Computed values

Crystal, Symmetry, Case, Theory, Volume [Å³ per atom]
Ti2ZrMoC4, "C2/m, No. 12", (001) plane strained biaxially by -0.5%, LDA, 10.4